First-principles data

Task: estimate the rev-vdW-DF2 result for an ordered monolayer of the thiol C6H6S (R-SH → RS* + ½ H2, R = phenyl) on bare WC(0001), ending in W (remark: not checked against measurements; a small difference, which magnifies errors; at one density or more, a ring has leant over, and binds through its carbons).
Answer: energy change per molecule added on taking the packing density from 3.42 to 3.90 per nm² (negative if energy is released) -3.1 eV and energy change per molecule added on taking the packing density from 3.90 to 4.55 per nm² (negative if energy is released) -1.1 eV

Task: estimate the optB88-vdW//rev-vdW-DF2 result for the reaction Co(CH2CHCH2)(CO)3* → Co(CO)3* + CH2CHCH2* on Co/Si-terminated CoSi(100) precovered with 5.1 I per nm² (1.56 nm² cell) (remark: the same calculation in rev-vdW-DF2 missed its lab check on clean surfaces' barriers).
Answer: transition-state energy relative to the adsorbed reactant 0.73 eV

Q: What does rev-vdW-DF2 on r2SCAN+rVV10 geometries give for the reaction Si-Si + H2S → Si-SH + H-Si of one molecule with one Si-Si bond in Si$_{40}$C$_{44}$H$_{60}$ model of a-SiC:H at 42 at% H (at one 2.21 Å bond picked for a low transition state, with the attacked Si bonded to 1 H, 2 C and 1 Si, and the leaving Si to 3 C and 1 Si at angles of 88°, 100° and 115° to the bond) (remark: not checked against measurements; the glass is a bond-switching model)?
A: The E(pre-reaction complex) − E(empty glass) − E(free molecule) is 0.12 eV.

Task: estimate the RPBE molecular dynamics result for one impact of a neutral 25 eV Ar atom on bare TiN(100) slab (normally incident, offset 0.1 Å from the centre of the widest interatomic gap at the top, straight-line path 1.40 Å from an outermost N and 1.58 Å from a second outermost N, T$_s$ = 0 K) (remark: not checked against measurements; one trajectory, not a mean).
Answer: max. Ar depth relative to the highest host atom (positive below, negative above) -0.43 Å and maximum energy imparted to any substrate atom 3.86 eV

Q: What does ωB97M-V//ωB97X-D3(BJ) give for the gas-phase ligand exchange between Hf(N(CH$_3$)$_2$)4 and SiHCl$_3$ yielding Hf(N(CH$_3$)$_2$)3(SiCl$_3$) and HN(CH$_3$)$_2$ (remark: not checked against measurements)?
A: The ΔH of reaction at 298 K is 46.4 kJ mol⁻¹, the Gibbs free energy change for the reaction at 100 °C and 1 bar is 51.7 kJ mol⁻¹, the Gibbs free energy change for the reaction at 200 °C and 1 bar is 53.0 kJ mol⁻¹, the Gibbs free energy change for the reaction at 300 °C and 1 bar is 54.4 kJ mol⁻¹ and the Gibbs free energy change for the reaction at 400 °C and 1 bar is 55.9 kJ mol⁻¹.

Q: What does ωB97M-V/SMD//B3LYP-D4 give for the second transition state in the aqueous cleavage of the Si-O bond of Si(CH3)(OH)2-OSiH3 (a cluster model of a low-k organosilicate) by HF (2 further explicit waters, etchant at 1 mol/L, associative path; at this point: 2 H transfers)?
A: The Si-O WBO (bond to leaving group) is 0.48, the IAO partial charge of the central Si is 1.82 e and the IAO atomic charge on the departing O atom is -1.00 e.

Task: estimate the DFT-LDA result for Mg,Nb-codoped polar orthorhombic HfO$_2$ (Pca2₁) with 3.12% Mg and 6.25% Nb on the cation sites (0 GPa, one Hf$_{29}$Nb$_2$MgO$_{64}$ quasirandom supercell, spatially uniform +P to −P switching, cross-plane oxygen motion through Pbcm) (remark: the same calculation in r2SCAN+rVV10 missed its lab check; real films switch at far lower fields).
Answer: forward intrinsic coercive field (maximum-slope estimate from the switching path) 17.6 MV/cm and intrinsic coercive field from the maximum slope of the switching path, backward 17.8 MV/cm

Task: estimate the ωB97M-V/C-PCM//B3LYP-D4 result for the aqueous cleavage of the Si-Ge bond of Si(OH)2-Ge on an edge of a ten-atom cage cut from silicon and capped with H, as on a (100) face, with Si elsewhere (a cluster model of SiGe) by HF (microsolvated by 3 extra waters, 1 mol/L etchant, associative route, not the most favorable path found) (remark: this method missed its lab check; ωB97M-V's barriers for Ge and SiGe are far above those from measured etch rates).
Answer: overall free-energy barrier ΔG‡ (25 °C, largest climb from the reactants or any earlier minimum) 72.9 kJ mol⁻¹

Task: estimate the RPBE//r2SCAN+rVV10 result for the ligand transfer O* + SiF4 → O-SiF3* + F*, which hands F to a top Zr atom (originally bonded to 6 O) on clean m-ZrO$_2$($\bar{1}$11) (cell area 1.33 nm²) (remark: not checked against measurements; a higher saddle may lie on the way; the saddle covers only a later part of the step).
Answer: intrinsic activation energy (relative to the adsorbed reactant) -0.02 eV and TS energy relative to separated reactants -0.48 eV

Q: What does DD-PBE0 on HSE06 geometries give for the point defect Mn$_{Al}$ in corundum (aluminium oxide) (charge -1, spin 5/2, about C3 symmetry, nucleus: Al with 6 O at 1.85 to 1.99 Å, 3.41 Å from the atom with the most spin, mean of 3 alike)?
A: The quadrupole coupling constant C$_Q$(²⁷Al) is -5.49 MHz and the spin density integrated over the atom's Voronoi cell is 0.002 electrons.

Task: estimate the optB86b-vdW on r2SCAN geometries result for Cd migration by the vacancy mechanism in MoN (Pnma) (on Mo's site, paired with a vacancy of Mo, axes b < c < a, rich limits set by the pure elements or spontaneous vacancies, ignoring other compounds) (remark: the same calculation in r2SCAN missed its lab check; the perfect host can distort, which makes this less sure; a structure wasn't relaxed in its final electronic state; diffusion in real samples may be far faster).
Answer: Q with thermal equilibrium vacancies (Mo-rich limit) 3.68 eV and Q with thermal equilibrium vacancies (N-rich limit) 2.61 eV

Task: estimate the LAK on r2SCAN geometries result for an O atom (bonded to 3 In and 1 Ga; 3.27 Å from the defect) at an O vacancy holding two H (charge 0; as two H on metals; the missing O was bonded to 3 In and 1 Ga; nearest metals Ga at 2.1 Å, In at 2.2 Å, In at 2.2 Å, In at 2.3 Å and In at 3.6 Å) in amorphous indium gallium oxide with an atomic In:Ga ratio of 3:1 (remark: such values missed their lab check; a learned potential made the glass).
Answer: ¹⁷O C_Q -2.38 MHz

Task: estimate the PBEsol ΔSCF on r2SCAN+rVV10 geometries result for an F atom (bonded to C; one of 6 alike) of intact adsorbed hexafluoroacetylacetone (enol) on clean NiSi(010) (Pnma setting, b the shortest axis) (at a coverage of 0.89/nm²) (remark: not checked against measurements; the thin slab distorts; the surface is metastable, as it has a lower form).
Answer: core-level F 1s binding-energy shift (relative to F bonded to C in gaseous Hhfac, a mean over 6 such atoms, after adding the adsorbate-free surface's work function) -1.97 eV

Task: estimate the HSE06 on r2SCAN+rVV10 geometries result for zinc blende GaN with Be on 16.7% of the cation sites and Si on 16.7% of the cation sites (stress-free, one quasi-random Ga32Be8Si8N48 cell) (remark: not checked against measurements).
Answer: VBM position with the wurtzite VBM as zero, anion-aligned -0.36 eV and conduction band minimum relative to that of the wurtzite phase, anion-aligned -0.11 eV

Q: What does PBE0-D3(BJ) on r2SCAN+rVV10 geometries give for the reaction Nb-O + HF → Nb-F + H-O of one molecule with one Nb-O bond in amorphous phase of Nb$_2$O$_5$ (scission of a representative 2 Å bond, with 6 O around the attacked niobium and 2 Nb subtending 163° at the leaving oxygen) (remark: not checked against measurements; a learned potential made the glass; other bonds change too; the search is unsure in glasses with a metal)?
A: The E(pre-reaction complex) − E(empty glass) − E(free molecule) is -0.61 eV.

Q: What does r2SCAN+rVV10 give for polar orthorhombic (Pca21) HfO2 with La on 6.25% of the cation sites and compensating vacancies on 1.56% of the O sites, with the dopants filling adjacent cation planes in turn, normal to the polar phase's b axis (stress-free, Hf30La2O63 cell, uniform polarization reversal through the tetragonal structure) (remark: the tetragonal structure is distorted)?
A: The mean displacement of the anion sublattice relative to the cation sublattice is 0.533 Å and the effective charge of an anion over its travel is -1.94 e.

Q: What does HSE06 on r2SCAN geometries give for an O atom (bonded to 2 In, 1 Ga and 1 Zn at 1.82 to 2.40 Å) in a-InGaZnO (In:Ga:Zn = 2:1:2) (pristine structure from quench run 7) (remark: such values missed their lab check; a learned potential made the glass)?
A: The ¹⁷O C_Q is -3.34 MHz.

Q: What does LAK on r2SCAN geometries give for a Zn atom (bonded to 4 O; 3.70 Å from the defect) at an O vacancy holding two H (charge 0; as two H on metals; the missing O was bonded to 2 Ga and 2 Zn; nearest metals Zn at 1.9 Å, Ga at 2.0 Å, Ga at 2.1 Å, Zn at 2.4 Å and Zn at 3.4 Å) in amorphous In-Ga-Zn oxide (In:Ga:Zn = 1:3:2) (remark: such values missed their lab check; a learned potential made the glass)?
A: The ⁶⁷Zn NQCC (C_Q) is 23.7 MHz.

Q: What does ωB97M-V/C-PCM//B3LYP-D4 give for the reaction HCl + Sn(OH)$_3$(NHSnF$_3$) → SnF$_3$Cl + Sn(OH)$_3$(NH$_2$) in aqueous solution (1 M undissociated species in pure water, implicit solvent only) (remark: checked against only a few measurements)?
A: The Gibbs free energy change for the reaction at 25 °C is -48.8 kJ mol⁻¹.

Q: What does rev-vdW-DF2 give for the reaction cyclo[CH2CH2CH2CHCH2CH2CHCH]* → cod* + H* on Al/Cu-terminated θ-CuAl2(101) (cod: 1,5-cyclooctadiene) (remark: the barrier may be too low, as DFT didn't follow the whole path)?
A: The carbon-hydrogen distance in the activated complex (bond being broken) is 2.01 Å, the abs(ν$_{imag}$) at the TS, rigid slab is 210 cm^-1, the net Bader charge of the adsorbate at the transition state is -0.82 e and the zero-point energy correction to the forward activation energy is -0.18 eV.

Q: What does HISS give for interstitial H in amorphous In-Al-Zn-O with an In:Al:Zn atomic ratio of 3:1:2 (sample-averaged value) (remark: a learned potential made the glass; not checked against measurements; some of its traps are shallow in r2SCAN, and may ionise in a larger cell)?
A: The E$_{CBM}$ − ε(+1/-1), each charge state in its own ground-state site is -0.28 eV.

Q: What does r2SCAN+rVV10 give for Ce-doped polar orthorhombic ZrO$_2$ (Pca2₁) with Ce on 12.5% of cation sites (-2% biaxially strained (111) film, disorder represented by a single Zr$_{28}$Ce$_4$O$_{64}$ SQS, concerted polarization flip, polar and spacer layers exchanging roles) (remark: this method missed its lab check; real films switch at far lower fields)?
A: The forward intrinsic coercive field (maximum-slope estimate from the switching path) is 5.3 MV/cm and the intrinsic coercive field from the maximum slope of the switching path, backward is 5.3 MV/cm.

Task: estimate the CCSD(T)//ωB97X-D3(BJ) result for the gas-phase DEA pathway of Hf(GeH$_3$)Cl$_3$ with HfCl$_3$⁻ as the ionic fragment and GeH$_3$ as the neutral fragment (remark: not checked against measurements).
Answer: minimum energy thermochemically required for the reaction at 0 K 1.21 eV

Q: What does r2SCAN+rVV10 give for the initially clean SrO-terminated tetragonal SrTiO$_3$(001) slab with 9.9 HBr per square nanometre adsorbed (cell area 1.21 nm²) (remark: a lower structure may exist; a rebuilt layer, which a real surface needn't reach)?
A: The mean atoms-in-molecules (AIM) charge on added Br attached to 3 Sr and sitting more than 0.6 Å below the highest of them is -0.79 e and the mean bromine–strontium bond length for added bromine that is 3-fold coordinated by strontium and sits over 0.6 Å below at least one of those atoms is 3.163 Å.

Q: What does HSE06 on r2SCAN geometries give for an extra Ge atom in amorphous sp²-bonded BN (Fermi level at mid-gap) (remark: not checked against measurements; the glass is a bond-switching model; no lower charge was tried; the guest binds to a flaw of the glass in some cells)?
A: The most stable charge state is 0.00 e.

Task: estimate the DD-PBE0 result for V_O defect in amorphous In-Ga oxide, In/Ga = 2/1 (averaged across sites) (remark: a learned potential made the glass; not checked against measurements; some of its traps are shallow in r2SCAN, and may ionise in a larger cell; leaves out sites that trap nothing; at some sites another trap is over 1 eV lower).
Answer: E$_{CBM}$ - E(0/+2) -0.16 eV

Task: estimate the r2SCAN meta-GGA result for RuSi (Pm-3m) (in shear on (110) along [001], other stresses relaxed) (remark: past the first instability in r2SCAN).
Answer: interatomic distance of the most elongated Ru-Si neighbor pair at 35% applied shear strain 3.168 Å

Q: What does optB88-vdW//rev-vdW-DF2 give for Si$_2$Cl$_6$ on the Si-terminated (111) surface of CoSi$_2$ precovered with 5.4 Co/nm² (A = 1.12 nm²) (remark: the same calculation in rev-vdW-DF2 missed its lab check on clean surfaces)?
A: The adsorption energy (negative values indicate binding) is -1.23 eV.

Task: estimate the r2SCAN+rVV10 result for a Br atom (bonded to 2 La of the surface; accepting 2 H bonds from O) of reacted HBr (split into Br (on La) and H (on O)) on (0001)-oriented hexagonal La$_2$O$_3$ with a hydroxylated surface carrying 10.0 OH sites per nm² (at a coverage of 0.83/nm²) (remark: one of several forms of this termination; the surface is metastable, as it has a lower form; other products may be lower).
Answer: smallest r(Br–La) to a substrate atom 3.33 Å, d$_{max}$(Br–La_surf) 3.44 Å, shortest accepted hydrogen-bond distance r(H···A) with O as donor 2.44 Å and vertical distance above the highest heavy atom of the adsorbate-free surface 1.0 Å

Q: What does r2SCAN ΔSCF on HSE06 geometries give for an O atom (bonded to 4 In at 2.09 to 2.30 Å; 3.8 Å from the defect's centre; 4.8 Å into the amorphous In2O3 from the interface) at an O vacancy (charge +2; 2.6 Å into the amorphous In2O3 from the interface) in a stack of amorphous HfO2 on amorphous In2O3 (remark: atoms' shifts narrowly missed their lab check; one small model of the interface; includes a wider rearrangement of the stack)?
A: The O 1s CLS vs. mean BE inside defect-free a-In$_2$O$_3$ is 0.94 eV.

Q: What does rev-vdW-DF2 give for SiH$_3$SiHSiH$_3$ on Si-terminated TaSi$_2$(10$\bar{1}$2) with 11.8 preadsorbed Si atoms per nm² (A = 1.53 nm²) (remark: this method missed its lab check on clean surfaces; an adsorbate has partly split; an adsorbed state may be short-lived)?
A: The coverage-induced change in adsorption energy from the clean surface (positive if weaker) is 0.33 eV.

Q: What does r2SCAN+rVV10 give for the reaction Si-O + NH3 → Si-NH2 + H-O of one molecule with one Si-O bond in amorphous phase of La$_2$Si$_2$O$_7$ (attack on Si with 4 O ligands, at one bond of length 1.63 Å selected for a low TS, leaving O attached to 1 Si and 2 La at 100° and 130° relative to the bond) (remark: a learned potential made the glass; other bonds change too; the highest of 3 saddles; rough, as the saddle's unstable mode wasn't resolved; includes a lasting rearrangement of the glass)?
A: The transition-state ΔZPE with respect to the free molecule and the bare glass is 0.04 eV.